DFT results

RuRh2Pd (P4/mmm), (110) face, 7.6 Å film by DFT-PBEsol -> surface formation energy 2.72 J/m^2